{"compound": "Hg2ZnBr6", "space_group": "C2/c", "method": "r²SCAN+rVV10", "Hg 5d electron count per atom (filled states)": 10, "occupied Hg 5d band centre relative to the VBM [eV]": -5.63, "Zn 3d electron count per atom (filled states)": 10, "occupied Zn 3d band centre relative to the VBM [eV]": -5.72, "Br 4p electron count per atom (filled states)": 5.5, "occupied Br 4p band centre relative to the VBM [eV]": -1.62}
{"compound": "rhombohedral RbRh(SeO₄)₂", "space_group": "R-3", "method": "r2SCAN meta-GGA", "Rb 4p electron count per atom (filled states)": 6.0, "occupied Rb 4p band centre relative to the VBM [eV]": -9.15, "Rh 4d electron count per atom (filled states)": 7.2, "occupied Rh 4d band centre relative to the VBM [eV]": -2.05, "Se 4p electron count per atom (filled states)": 1.4, "occupied Se 4p band centre relative to the VBM [eV]": -6.70}
{"compound": "orthorhombic K-Sn-Bi compound K₂SnBi", "space_group": "Pbcm", "method": "r²SCAN+rVV10", "Bi 6s electron count per atom (filled states)": 1.8, "centre of gravity of the occupied Bi 6s states with respect to the Fermi energy [eV]": -11.09, "Bi 6p electron count per atom (filled states)": 4.0, "centre of gravity of the occupied Bi 6p states with respect to the Fermi energy [eV]": -2.25}
{"compound": "TaNi2Rh", "space_group": "Amm2", "method": "r2SCAN meta-GGA", "Ta 5d electron count per atom (filled states)": 3.9, "centre of gravity of the occupied Ta 5d states with respect to the Fermi energy [eV]": -3.59, "Ni 3d electron count per atom (filled states)": 8.8, "centre of gravity of the occupied Ni 3d states with respect to the Fermi energy [eV]": -2.34, "Rh 4d electron count per atom (filled states)": 8.3, "centre of gravity of the occupied Rh 4d states with respect to the Fermi energy [eV]": -3.60}
{"compound": "monoclinic gallium titanium oxide Ga₂TiO₅", "space_group": "P2₁", "method": "r2SCAN meta-GGA", "Ga 4s electron count per atom (filled states)": 0.5, "occupied Ga 4s band centre relative to the VBM [eV]": -5.55, "Ga 4p electron count per atom (filled states)": 0.7, "occupied Ga 4p band centre relative to the VBM [eV]": -3.45, "Ti 3d electron count per atom (filled states)": 1.9, "occupied Ti 3d band centre relative to the VBM [eV]": -2.81}
{"compound": "monoclinic hafnium titanium nickel arsenide HfTi₂Ni₄As₄", "space_group": "Pm", "method": "r2SCAN meta-GGA", "As 4s electron count per atom (filled states)": 1.6, "centre of gravity of the occupied As 4s states with respect to the Fermi energy [eV]": -12.32, "As 4p electron count per atom (filled states)": 3.8, "centre of gravity of the occupied As 4p states with respect to the Fermi energy [eV]": -4.53}
{"compound": "tetragonal calcium nickel rhodium boride CaNiRh₂B", "space_group": "P4/mmm", "method": "r2SCAN meta-GGA", "Ni 3d electron count per atom (filled states)": 8.8, "centre of gravity of the occupied Ni 3d states with respect to the Fermi energy [eV]": -1.75, "Rh 4d electron count per atom (filled states)": 8.5, "centre of gravity of the occupied Rh 4d states with respect to the Fermi energy [eV]": -2.27, "B 2p electron count per atom (filled states)": 2.6, "centre of gravity of the occupied B 2p states with respect to the Fermi energy [eV]": -4.06}
{"compound": "Mg2Au3", "space_group": "Fdd2", "method": "r2SCAN meta-GGA", "Au 5d electron count per atom (filled states)": 9.8, "centre of gravity of the occupied Au 5d states with respect to the Fermi energy [eV]": -4.88}